Relaxed structures from a DFT study of an O vacancy holding one H in amorphous In-Sc oxide (In:Sc = 5:1)

They can include metastable forms and reference structures, such as a clean host or a free molecule. Learned potentials proposed many of the starting structures, and made any amorphous part.

A periodic cell (HIn50O89Sc10, charge +1), relaxed in r2SCAN:
150
Lattice="12.5214 0 0 0 12.5214 0 0 0 12.5214" pbc="T T T"
O 3.398 8.327 0.027
In 8.8 9.556 0.136
O 3.674 10.967 0.132
O 0.403 3.579 0.185
O 7.836 5.135 0.408
O 9.122 1.083 0.658
In 11.419 2.19 0.892
In 2.478 3.574 0.858
O 2.115 5.738 0.854
O 5.52 6.53 0.934
O 8.275 7.737 1.041
O 6.456 3.028 1.11
In 9.64 6.021 1.106
Sc 5.413 11.642 1.14
In 12.271 8.469 1.181
O 4.756 1.053 1.324
O 9.995 3.64 1.328
O 5.752 9.524 1.326
O 11.832 6.375 1.613
H 11.347 11.734 1.61
In 3.427 9.532 1.813
O 1.54 12.308 1.789
Sc 6.1 4.908 2.048
O 9.006 10.46 1.984
O 1.48 8.827 2.25
In 9.022 12.462 2.496
O 4.048 4.739 2.555
In 6.505 8.034 2.615
O 6.841 12.23 2.605
O 2.333 2.659 2.718
In 3.111 0.615 2.834
In 6.357 1.729 2.794
In 2.763 6.402 2.781
O 11.661 1.728 2.921
O 4.145 11.213 2.927
O 9.547 5.648 3.138
O 4.029 7.975 3.142
In 12.411 12.212 3.088
O 11.411 8.502 3.275
In 9.86 3.369 3.43
O 6.754 6.155 3.432
O 8.589 1.614 3.744
O 6.315 3.534 3.817
In 11.499 6.266 3.754
In 9.655 9.589 3.762
O 4.634 1.317 4.159
In 0.705 2.654 4.167
In 4.028 3.424 4.187
O 1.116 6.647 4.196
O 8.232 8.159 4.184
O 10.299 11.747 4.211
O 11.702 4.168 4.254
In 0.804 8.854 4.268
In 5.76 11.211 4.288
O 1.599 0.665 4.417
O 0.403 10.873 4.606
Sc 8.306 6.124 4.735
O 5.897 9.136 4.69
O 2.197 3.818 5.204
O 8.955 4.103 5.179
O 7.654 11.184 5.174
O 3.807 6.229 5.335
Sc 4.212 8.234 5.256
O 2.497 9.244 5.421
In 8.745 0.386 5.709
Sc 7.176 3.261 5.721
O 10.523 6.328 5.673
In 2.158 11.873 5.95
In 1.84 5.779 6.012
O 9.794 9.396 5.957
In 11.376 10.744 6.045
O 4.448 11.541 5.952
O 5.014 3.191 6.131
In 7.609 9.239 6.094
O 12.492 2.42 6.21
O 6.906 5.291 6.241
O 6.971 1.316 6.347
In 4.885 1.058 6.354
In 10.885 4.226 6.366
O 12.367 8.822 6.461
O 9.769 2.106 6.793
In 4.847 5.15 6.779
O 2.843 1.218 7.118
In 1.699 3.039 7.237
O 0.322 4.907 7.226
In 10.544 7.778 7.175
O 0.281 11.951 7.16
O 10.035 11.956 7.194
O 8.306 7.462 7.339
O 4.559 8.509 7.31
In 11.502 1.052 7.387
In 1.717 8.989 7.407
O 3.049 4.573 7.77
O 2.167 7.056 7.753
O 2.588 10.846 7.811
In 4.814 10.552 8.002
O 6.966 9.959 8.065
O 9.746 4.672 8.172
In 7.624 5.406 8.234
O 7.353 3.252 8.37
O 5.157 0.16 8.483
O 5.405 5.636 8.727
In 9.377 2.598 8.913
In 0.915 5.943 9.014
O 11.476 6.961 8.965
O 11.467 2.103 9.144
In 4.205 7.423 9.084
O 9.916 9.221 9.148
In 0.864 11.326 9.12
In 3.335 1.107 9.204
Sc 6.541 1.628 9.167
In 7.933 8.45 9.21
In 9.55 11.322 9.154
O 1.956 2.817 9.413
O 0.85 9.222 9.445
O 8.402 0.592 9.452
In 3.745 4.288 9.774
O 4.772 2.46 9.904
O 3.991 9.5 9.925
O 11.501 11.576 9.87
O 8.212 6.419 10.014
In 10.279 5.371 10.099
O 2.098 12.46 10.244
O 2.802 6.162 10.277
O 12.456 4.81 10.45
In 11.508 8.439 10.481
In 0.282 2.639 10.658
O 9.555 3.482 10.839
O 5.293 7.293 10.919
O 6.88 1.919 11.245
O 7.389 8.911 11.193
In 2.107 9.216 11.214
O 9.382 11.206 11.39
In 7.977 0.167 11.593
In 5.29 9.476 11.648
O 10.678 6.45 11.81
O 0.589 7.705 11.782
In 7.097 6.793 11.899
O 0.803 10.706 11.925
O 6.33 11.492 11.901
Sc 11.487 11.52 11.864
O 12.222 0.966 11.968
O 4.173 4.257 11.984
O 2.906 1.882 12.151
Sc 5.004 2.342 12.175
Sc 3.91 6.377 12.229
In 2.091 12.437 12.338
Sc 0.187 5.716 12.387
O 10.944 9.385 12.352
In 8.313 3.135 12.501

A periodic cell (HIn50O89Sc10, charge +1), relaxed in HSE06:
150
Lattice="12.5214 0 0 0 12.5214 0 0 0 12.5214" pbc="T T T"
O 0.414 3.572 0.147
O 3.372 8.31 0.051
In 8.825 9.579 0.111
O 3.77 10.947 0.149
O 7.855 5.134 0.409
O 9.05 1.091 0.688
In 2.459 3.55 0.837
In 11.454 2.209 0.907
O 2.116 5.712 0.874
O 5.526 6.501 0.934
O 8.304 7.746 1.024
O 6.453 3.047 1.109
In 9.643 6.013 1.113
In 12.251 8.455 1.174
Sc 5.479 11.598 1.206
O 4.827 1.017 1.327
O 10.009 3.619 1.341
O 5.745 9.469 1.376
O 11.853 6.374 1.614
H 11.379 11.681 1.62
O 1.619 12.363 1.717
In 3.399 9.527 1.818
O 9.028 10.455 1.967
Sc 6.106 4.907 2.063
O 1.38 9.057 2.22
In 9.009 12.459 2.501
O 4.074 4.731 2.592
In 6.622 8.037 2.6
O 2.346 2.655 2.709
O 6.849 12.208 2.697
In 3.169 0.616 2.814
In 6.383 1.725 2.789
In 2.761 6.326 2.809
O 11.737 1.678 2.896
O 4.163 11.195 2.937
In 12.518 12.192 2.992
O 9.56 5.654 3.135
O 3.861 7.986 3.172
O 11.387 8.463 3.277
In 9.84 3.383 3.431
O 6.79 6.168 3.421
O 8.585 1.651 3.707
In 11.51 6.247 3.746
O 6.318 3.534 3.794
In 9.682 9.604 3.761
O 4.652 1.332 4.157
In 0.722 2.609 4.165
In 4.029 3.402 4.188
O 1.104 6.67 4.181
O 8.232 8.196 4.173
In 0.774 8.896 4.24
O 11.688 4.128 4.257
In 5.733 11.166 4.337
O 10.107 11.756 4.255
O 1.657 0.592 4.379
O 0.226 10.879 4.542
Sc 8.323 6.137 4.736
O 5.856 9.089 4.745
O 2.194 3.822 5.178
O 8.938 4.131 5.168
Sc 4.127 8.263 5.228
O 7.534 11.187 5.343
O 3.769 6.258 5.361
O 2.446 9.388 5.382
In 8.732 0.36 5.689
Sc 7.153 3.293 5.673
O 10.536 6.322 5.663
In 1.792 5.757 5.989
O 9.787 9.399 5.959
O 4.439 11.567 5.98
In 2.185 11.881 5.966
O 5.016 3.215 6.116
In 7.6 9.221 6.109
In 11.358 10.749 6.078
O 0.056 2.342 6.182
O 6.901 5.309 6.241
O 6.998 1.364 6.29
In 4.926 1.069 6.354
In 10.854 4.22 6.361
O 12.374 8.862 6.483
O 9.819 2.144 6.778
In 4.83 5.172 6.769
O 2.884 1.239 7.11
In 10.56 7.782 7.144
In 1.719 3.038 7.226
O 0.288 4.837 7.209
O 0.295 11.944 7.16
O 10.041 11.986 7.212
O 8.342 7.467 7.341
O 4.277 8.538 7.338
In 11.523 1.058 7.357
In 1.779 8.983 7.384
O 1.995 7.012 7.676
O 3.056 4.561 7.768
O 2.594 10.865 7.827
In 4.781 10.555 8.017
O 6.82 9.801 8.063
O 9.738 4.679 8.18
In 7.62 5.401 8.227
O 7.359 3.254 8.411
O 5.179 0.184 8.489
O 5.41 5.688 8.694
In 9.379 2.603 8.897
In 0.844 5.932 8.978
O 11.428 6.988 8.974
O 11.443 2.054 9.137
In 4.238 7.443 9.126
In 0.915 11.322 9.117
In 3.354 1.143 9.183
Sc 6.539 1.651 9.213
In 7.953 8.444 9.216
O 9.892 9.279 9.167
In 9.617 11.378 9.192
O 1.937 2.822 9.413
O 0.893 9.216 9.432
O 8.403 0.594 9.467
In 3.707 4.304 9.773
O 4.767 2.497 9.905
O 11.565 11.509 9.88
O 8.196 6.416 10.008
O 4.016 9.505 9.973
In 10.242 5.378 10.11
O 2.813 6.2 10.242
O 2.121 12.503 10.22
O 12.441 4.81 10.428
In 11.544 8.511 10.425
In 0.243 2.636 10.626
O 9.525 3.479 10.828
O 5.302 7.297 10.957
O 7.413 8.894 11.199
In 2.107 9.161 11.208
O 6.856 1.889 11.266
O 9.443 11.252 11.411
In 7.994 0.167 11.608
In 5.311 9.468 11.685
O 10.68 6.37 11.845
O 0.561 7.696 11.765
O 12.139 0.995 11.943
In 7.109 6.788 11.908
O 0.876 10.722 11.884
Sc 11.55 11.526 11.865
O 4.131 4.262 11.974
O 6.45 11.408 12.007
O 2.968 1.856 12.182
Sc 5.013 2.355 12.193
Sc 3.914 6.372 12.246
O 10.967 9.382 12.319
In 2.224 12.389 12.296
Sc 0.168 5.715 12.37
In 8.318 3.131 12.51

A periodic cell (In50O90Sc10), relaxed in r2SCAN:
150
Lattice="12.5214 0 0 0 12.5214 0 0 0 12.5214" pbc="T T T"
O 3.422 8.329 0.002
O 0.436 3.596 0.224
In 8.802 9.564 0.169
O 3.566 10.963 0.184
O 7.912 5.109 0.426
O 8.368 1.094 0.777
In 2.507 3.578 0.836
O 2.15 5.755 0.87
O 5.541 6.504 0.89
In 11.654 2.017 1.011
O 6.341 3.112 1.02
In 9.673 6.041 1.106
O 8.281 7.721 1.052
Sc 5.368 11.63 1.131
In 12.309 8.503 1.164
O 4.771 1.04 1.283
O 10.066 3.375 1.314
O 5.752 9.511 1.32
O 11.027 12.371 1.413
O 11.871 6.409 1.622
O 1.415 0.001 1.814
In 3.447 9.503 1.818
Sc 6.123 4.916 2.034
O 8.91 10.375 2.059
O 1.496 8.845 2.261
In 9.082 12.424 2.396
In 6.47 1.7 2.635
O 4.104 4.77 2.585
In 6.563 8.068 2.639
O 6.799 12.161 2.627
O 2.412 2.691 2.717
In 3.12 0.615 2.836
In 2.791 6.391 2.809
O 4.105 11.206 2.93
O 11.756 1.835 3.116
O 9.609 5.588 3.103
O 4.052 7.968 3.149
In 12.358 12.284 3.185
O 11.444 8.518 3.292
In 9.969 3.297 3.427
O 6.792 6.167 3.413
O 8.67 1.517 3.768
O 6.419 3.469 3.753
In 11.534 6.287 3.757
In 9.679 9.579 3.806
O 4.7 1.292 4.128
In 4.112 3.384 4.143
In 0.804 2.72 4.217
O 1.155 6.667 4.219
O 8.273 8.129 4.228
O 10.403 11.676 4.229
O 11.779 4.239 4.3
In 0.835 8.874 4.276
In 5.78 11.237 4.274
O 1.676 0.717 4.465
O 0.481 10.903 4.633
Sc 8.35 6.084 4.695
O 5.936 9.151 4.655
O 9.02 4.075 5.141
O 2.292 3.847 5.221
O 7.679 11.175 5.206
Sc 4.247 8.263 5.259
O 3.851 6.269 5.36
O 2.518 9.232 5.442
In 8.752 0.379 5.708
Sc 7.241 3.236 5.694
O 10.518 6.357 5.668
O 4.474 11.535 5.947
In 1.894 5.805 6.037
O 9.809 9.406 6.003
In 2.19 11.884 5.953
O 5.075 3.195 6.084
In 7.62 9.238 6.116
In 11.402 10.758 6.06
O 0.002 2.473 6.243
O 6.968 5.278 6.198
In 4.902 1.058 6.327
O 6.991 1.317 6.424
In 10.926 4.264 6.363
O 12.385 8.841 6.483
In 4.903 5.142 6.749
O 9.766 2.122 6.783
O 2.881 1.233 7.13
O 0.361 4.961 7.243
In 10.555 7.787 7.189
O 0.292 11.996 7.172
O 10.058 11.973 7.209
In 1.744 3.055 7.25
O 4.604 8.537 7.301
In 11.502 1.09 7.372
O 8.32 7.475 7.382
In 1.732 9.025 7.429
O 3.091 4.592 7.75
O 2.2 7.097 7.78
O 2.595 10.876 7.807
In 4.831 10.567 8.017
O 6.979 9.963 8.085
O 9.787 4.708 8.165
In 7.655 5.442 8.212
O 7.378 3.303 8.318
O 5.163 0.15 8.478
O 5.442 5.673 8.684
In 9.37 2.623 8.901
In 0.917 6.004 9.035
O 11.488 7.012 8.995
Sc 6.536 1.662 9.07
O 11.446 2.117 9.141
In 4.215 7.432 9.064
In 0.836 11.387 9.129
In 3.335 1.076 9.222
In 7.954 8.473 9.241
O 9.924 9.264 9.184
In 9.577 11.37 9.194
O 8.381 0.602 9.425
O 1.947 2.793 9.403
O 0.875 9.287 9.474
In 3.734 4.298 9.75
O 4.754 2.487 9.802
O 3.996 9.493 9.918
O 8.235 6.426 10.028
O 11.502 11.566 9.951
In 10.28 5.393 10.114
O 2.807 6.168 10.265
O 2.236 12.29 10.272
O 12.47 4.838 10.458
In 11.55 8.535 10.484
In 0.261 2.697 10.647
O 9.519 3.507 10.815
O 5.322 7.283 10.893
O 6.818 1.954 11.126
O 7.413 8.903 11.222
In 2.141 9.344 11.254
In 7.793 0.135 11.529
O 9.329 11.276 11.455
In 5.301 9.429 11.639
O 10.711 6.431 11.837
O 0.608 7.739 11.777
O 6.162 11.446 11.818
O 12.399 1 11.863
O 4.138 4.267 11.931
In 7.122 6.765 11.905
Sc 11.444 11.573 12.007
O 2.918 1.884 12.117
Sc 5.003 2.353 12.118
O 0.75 10.695 12.074
Sc 3.915 6.38 12.207
Sc 0.212 5.733 12.405
O 10.92 9.396 12.379
In 2.016 12.484 12.358
In 8.312 3.095 12.498

A periodic cell (In50O90Sc10), relaxed in HSE06:
150
Lattice="12.5214 0 0 0 12.5214 0 0 0 12.5214" pbc="T T T"
O 3.399 8.304 0.025
O 0.392 3.578 0.184
In 8.809 9.578 0.15
O 3.607 10.946 0.196
O 7.916 5.108 0.44
In 2.437 3.552 0.811
O 8.262 1.105 0.859
O 2.139 5.724 0.881
O 5.533 6.452 0.856
In 11.641 1.996 1.007
O 6.287 3.145 0.964
O 8.288 7.731 1.036
In 9.652 6.048 1.138
In 12.316 8.486 1.128
Sc 5.39 11.587 1.173
O 4.792 1.002 1.262
O 10.037 3.299 1.345
O 5.738 9.464 1.357
O 11.018 12.365 1.433
O 11.911 6.43 1.629
O 1.424 0.022 1.799
In 3.432 9.494 1.826
Sc 6.133 4.919 2.032
O 8.901 10.366 2.055
O 1.441 8.979 2.233
In 9.079 12.409 2.435
In 6.466 1.684 2.541
O 4.144 4.797 2.647
In 6.652 8.086 2.648
O 2.411 2.713 2.705
O 6.791 12.151 2.683
In 3.131 0.618 2.822
In 2.784 6.351 2.803
O 4.111 11.201 2.935
O 11.797 1.827 3.104
O 9.653 5.6 3.109
O 3.963 7.963 3.163
In 12.371 12.279 3.174
O 11.46 8.503 3.303
In 10.005 3.259 3.44
O 6.848 6.181 3.385
O 6.497 3.433 3.658
In 11.573 6.278 3.747
O 8.74 1.48 3.833
In 9.725 9.572 3.789
O 4.69 1.329 4.099
In 4.091 3.381 4.127
In 0.818 2.719 4.221
O 1.173 6.682 4.213
O 8.293 8.153 4.221
In 0.834 8.91 4.248
O 10.42 11.628 4.208
O 11.798 4.23 4.298
In 5.772 11.218 4.303
O 1.703 0.733 4.454
O 0.48 10.939 4.646
Sc 8.393 6.086 4.683
O 5.932 9.134 4.688
O 9.063 4.075 5.116
O 2.29 3.863 5.222
Sc 4.217 8.263 5.227
O 7.643 11.198 5.285
O 3.857 6.285 5.415
O 2.512 9.277 5.376
Sc 7.247 3.244 5.559
O 10.559 6.361 5.663
In 8.728 0.391 5.756
O 4.471 11.586 5.941
In 2.185 11.921 5.946
O 5.102 3.23 6.005
In 1.891 5.811 6.032
O 9.832 9.415 5.989
In 7.652 9.24 6.109
In 11.416 10.768 6.072
O 7.023 5.239 6.153
In 4.921 1.094 6.301
O 0.023 2.48 6.251
O 6.991 1.384 6.422
In 10.937 4.282 6.36
O 12.421 8.892 6.528
O 9.767 2.138 6.811
In 4.939 5.14 6.753
O 2.91 1.276 7.115
In 1.761 3.08 7.242
O 0.372 4.947 7.25
In 10.584 7.805 7.162
O 0.286 12.032 7.19
O 10.069 11.986 7.222
In 11.498 1.115 7.348
O 4.321 8.615 7.319
O 8.377 7.475 7.367
In 1.86 9.02 7.383
O 3.174 4.534 7.786
O 2.116 7.056 7.752
O 2.593 10.93 7.784
O 6.859 9.825 8.042
In 4.81 10.585 8.01
O 9.817 4.705 8.18
In 7.689 5.451 8.175
O 5.17 0.159 8.476
O 7.376 3.334 8.461
O 5.575 5.894 8.54
In 9.357 2.631 8.916
In 0.833 6.073 9.028
O 11.442 7.096 9.029
Sc 6.519 1.687 9.117
In 4.233 7.437 9.076
In 0.875 11.37 9.102
In 3.338 1.058 9.185
O 11.383 1.981 9.19
In 7.942 8.452 9.229
O 9.846 9.329 9.185
In 9.621 11.424 9.234
O 1.885 2.762 9.403
O 0.982 9.278 9.441
O 8.367 0.588 9.453
O 4.706 2.486 9.828
In 3.528 4.214 9.818
O 8.243 6.426 10.028
O 4.018 9.499 9.956
O 11.556 11.283 9.992
In 10.246 5.411 10.134
O 2.81 6.181 10.238
O 2.206 12.335 10.259
O 12.46 4.837 10.42
In 11.592 8.754 10.386
In 0.184 2.685 10.631
O 9.519 3.492 10.835
O 5.317 7.279 10.912
O 6.784 1.913 11.15
O 7.425 8.887 11.219
In 2.151 9.297 11.253
O 9.366 11.339 11.499
In 7.788 0.137 11.57
O 0.55 7.743 11.721
In 5.311 9.411 11.66
O 12.337 0.984 11.848
O 4.038 4.246 11.923
O 10.706 6.274 11.915
In 7.121 6.754 11.902
O 6.236 11.378 11.894
Sc 4.968 2.346 12.115
O 0.788 10.678 12.077
Sc 11.476 11.56 12.052
O 2.905 1.853 12.153
Sc 3.908 6.366 12.199
Sc 0.168 5.732 12.383
O 10.919 9.391 12.369
In 2.058 12.44 12.355
In 8.297 3.102 12.506

A periodic cell (HIn50O89Sc10, net moment 1 μB), relaxed in r2SCAN:
150
Lattice="12.5214 0 0 0 12.5214 0 0 0 12.5214" pbc="T T T"
O 3.445 8.321 0.046
O 0.421 3.591 0.201
In 8.767 9.651 0.153
O 3.708 10.978 0.158
O 7.903 5.202 0.495
In 2.492 3.624 0.835
O 2.131 5.772 0.815
O 6.19 3.259 0.917
O 5.557 6.559 0.894
O 8.077 1.248 0.954
In 11.592 2.141 0.996
O 8.298 7.839 1.11
Sc 5.474 11.601 1.13
O 4.829 1.006 1.225
In 9.67 6.136 1.173
In 12.238 8.657 1.203
H 10.439 0.318 1.313
O 5.815 9.519 1.301
O 9.976 3.386 1.377
O 11.865 6.479 1.636
O 11.684 10.708 1.586
In 3.432 9.56 1.809
O 1.579 12.335 1.776
Sc 6.089 4.974 2.057
O 1.562 8.676 2.291
In 9.047 0.055 2.525
In 6.439 1.719 2.478
O 4.043 4.857 2.571
In 6.495 8.06 2.646
O 2.419 2.654 2.683
In 2.71 6.542 2.71
O 6.919 12.095 2.675
In 3.182 0.596 2.812
O 4.195 11.206 2.917
O 11.83 1.603 3.008
In 12.427 12.055 3.022
O 4.123 8.01 3.122
O 9.597 5.62 3.153
O 11.459 8.418 3.401
In 9.883 3.357 3.459
O 6.8 6.194 3.478
O 6.47 3.478 3.608
In 9.773 9.576 3.73
In 11.575 6.231 3.758
O 8.651 1.6 3.97
O 10.288 11.613 4.025
O 4.774 1.32 4.064
In 4.029 3.413 4.069
O 8.272 8.242 4.124
In 0.777 2.583 4.191
O 11.748 4.125 4.241
O 1.158 6.654 4.231
In 0.809 8.867 4.311
In 5.79 11.264 4.322
O 1.77 0.659 4.442
O 5.945 9.182 4.738
O 0.398 10.909 4.689
Sc 8.37 6.156 4.754
O 2.224 3.813 5.174
O 9.014 4.126 5.2
Sc 4.23 8.289 5.222
O 3.851 6.308 5.35
O 2.531 9.349 5.37
O 7.611 11.297 5.375
Sc 7.198 3.251 5.508
O 10.563 6.326 5.674
In 8.691 0.467 5.891
O 5.06 3.248 5.939
O 9.834 9.407 5.94
In 1.897 5.768 6.007
O 4.463 11.596 5.956
In 2.177 11.88 5.983
In 7.662 9.293 6.097
In 11.416 10.73 6.149
O 12.52 2.406 6.226
O 6.976 5.238 6.179
In 4.883 1.12 6.286
In 10.923 4.233 6.379
O 12.43 8.839 6.517
O 6.946 1.456 6.583
In 4.918 5.171 6.705
O 9.801 2.134 6.88
O 2.884 1.279 7.091
In 1.719 3.076 7.227
O 0.344 4.904 7.231
In 10.567 7.785 7.161
O 10.07 11.976 7.238
O 8.326 7.442 7.278
O 4.367 8.598 7.302
O 0.298 11.957 7.268
In 11.539 1.073 7.427
In 1.868 9.006 7.388
O 3.135 4.568 7.683
O 2.125 7.032 7.71
O 2.615 10.916 7.856
In 4.817 10.6 8.012
O 6.873 9.861 8.05
O 9.82 4.684 8.199
In 7.678 5.413 8.194
O 5.14 0.158 8.505
O 7.414 3.349 8.529
O 5.463 5.734 8.629
In 9.397 2.617 8.986
In 0.855 6.029 9.012
O 11.438 7.042 9.003
O 9.824 9.289 9.034
Sc 6.541 1.679 9.05
In 4.246 7.452 9.06
In 3.338 1.134 9.161
In 7.919 8.43 9.187
In 0.894 11.297 9.228
O 11.451 1.963 9.269
In 9.61 11.386 9.264
O 1.95 2.892 9.383
O 0.975 9.168 9.382
O 8.399 0.586 9.454
In 3.685 4.343 9.707
O 4.753 2.535 9.77
O 4.01 9.504 9.938
O 8.236 6.429 10.007
O 11.522 11.139 10.028
In 10.288 5.389 10.132
O 1.969 0.152 10.224
O 2.812 6.267 10.23
In 11.55 8.71 10.324
O 12.482 4.823 10.439
In 0.336 2.612 10.689
O 9.541 3.488 10.895
O 5.34 7.294 10.894
O 6.81 1.973 11.121
O 7.441 8.906 11.189
In 2.133 9.101 11.197
In 7.827 0.233 11.596
In 5.312 9.454 11.635
O 9.395 11.422 11.591
O 0.529 7.763 11.768
O 0.92 10.689 11.814
O 6.305 11.413 11.841
O 4.068 4.302 11.859
O 10.682 6.266 11.91
In 7.148 6.817 11.906
O 12.292 0.911 12.005
O 2.901 1.905 12.148
Sc 4.963 2.398 12.05
Sc 3.942 6.379 12.196
O 10.794 9.245 12.188
Sc 11.536 11.42 12.157
In 2.127 12.431 12.314
Sc 0.158 5.795 12.381
In 8.224 3.202 12.503

A periodic cell (HIn50O89Sc10, net moment 1 μB), relaxed in HSE06:
150
Lattice="12.5214 0 0 0 12.5214 0 0 0 12.5214" pbc="T T T"
O 3.392 8.311 0.046
In 8.335 3.338 0.139
O 3.947 10.974 0.066
O 0.384 3.591 0.152
O 7.946 5.318 0.59
O 6.215 3.317 0.768
In 2.429 3.589 0.772
O 2.092 5.745 0.853
O 5.522 6.5 0.851
O 8.141 1.383 0.982
In 11.612 2.126 1.012
O 8.257 8.014 1.092
O 4.888 0.959 1.192
In 9.643 6.393 1.221
In 12.25 8.704 1.19
Sc 5.594 11.542 1.212
H 10.356 0.235 1.392
O 10.056 3.387 1.444
O 5.694 9.43 1.367
O 11.831 6.56 1.631
O 11.761 10.742 1.551
O 1.744 12.199 1.742
In 3.462 9.548 1.829
Sc 6.114 4.988 2.055
O 1.567 8.718 2.277
In 6.445 1.751 2.379
O 2.383 2.665 2.627
O 4.098 4.854 2.609
In 9.103 0.056 2.679
In 2.716 6.51 2.72
In 6.535 8.094 2.708
O 6.968 12.168 2.747
In 3.241 0.612 2.774
O 11.951 1.507 2.942
O 4.266 11.212 2.906
In 0.041 12.008 2.99
O 4.094 7.973 3.143
O 9.589 5.694 3.156
O 11.465 8.44 3.425
In 9.819 3.427 3.478
O 6.762 3.473 3.458
O 6.791 6.218 3.486
In 9.765 9.594 3.705
In 11.573 6.233 3.756
O 4.789 1.421 3.994
In 3.901 3.417 4.046
O 8.799 1.592 4.09
O 10.436 11.59 4.135
In 0.737 2.563 4.186
O 11.709 4.102 4.228
O 1.145 6.622 4.203
O 8.28 8.238 4.183
In 0.818 8.864 4.287
O 1.845 0.708 4.408
In 5.816 11.274 4.355
O 5.945 9.198 4.742
O 0.533 10.927 4.695
Sc 8.367 6.186 4.781
O 2.153 3.812 5.16
O 9.012 4.173 5.229
Sc 4.242 8.236 5.214
O 2.539 9.212 5.34
Sc 7.197 3.273 5.419
O 3.822 6.272 5.364
O 7.61 11.343 5.43
O 10.588 6.326 5.68
O 5.065 3.291 5.804
O 4.444 11.658 5.913
In 8.679 0.511 5.983
In 1.86 5.76 5.997
O 9.834 9.443 5.96
In 2.16 11.944 5.97
In 7.683 9.319 6.094
In 11.417 10.795 6.062
In 4.877 1.168 6.241
O 12.511 2.378 6.221
O 6.969 5.213 6.2
In 10.887 4.242 6.401
O 12.411 8.896 6.493
O 6.921 1.532 6.57
In 4.901 5.147 6.696
O 9.796 2.175 6.937
O 2.897 1.32 7.074
In 10.572 7.819 7.117
In 1.678 3.077 7.224
O 0.304 4.879 7.234
O 8.346 7.442 7.269
O 4.296 8.58 7.307
In 1.858 8.978 7.334
O 0.295 12.001 7.252
O 10.085 12.003 7.261
In 11.522 1.096 7.451
O 3.119 4.53 7.66
O 2.028 7.002 7.675
O 2.603 10.891 7.772
O 6.801 9.81 8
In 4.783 10.585 7.978
O 9.784 4.681 8.238
In 7.636 5.36 8.218
O 5.108 0.141 8.46
O 5.443 5.759 8.586
O 7.375 3.332 8.716
In 9.356 2.623 9.026
In 0.762 6.061 8.992
O 11.372 7.098 8.995
In 3.333 1.158 9.139
Sc 6.485 1.611 9.083
In 4.233 7.444 9.059
In 7.891 8.416 9.134
O 9.736 9.363 9.132
In 0.943 11.271 9.165
O 11.395 1.947 9.302
O 0.981 9.145 9.347
In 9.677 11.454 9.298
O 1.876 2.857 9.381
O 8.426 0.624 9.485
O 4.705 2.596 9.707
In 3.59 4.348 9.693
O 4.021 9.474 9.943
O 8.188 6.414 10.006
O 11.604 11.093 10
O 2.093 0.03 10.196
In 10.22 5.417 10.152
O 2.753 6.282 10.195
In 11.512 8.766 10.312
O 12.417 4.858 10.426
In 0.253 2.643 10.681
O 9.47 3.492 10.946
O 5.259 7.209 10.905
O 6.437 1.459 11.089
O 7.311 8.831 11.106
In 2.099 9.019 11.146
O 9.548 11.526 11.542
In 7.974 0.307 11.693
In 5.24 9.345 11.697
O 3.939 4.279 11.83
O 0.464 7.764 11.752
O 0.998 10.652 11.826
O 10.629 6.228 11.945
In 7.093 6.788 11.885
O 12.243 0.918 12.006
Sc 4.921 2.36 12.022
Sc 11.606 11.424 12.132
O 2.902 1.836 12.162
Sc 3.887 6.338 12.202
O 10.731 9.265 12.194
O 6.974 11.138 12.346
In 2.274 12.33 12.275
Sc 0.089 5.811 12.387
In 8.65 9.754 12.481
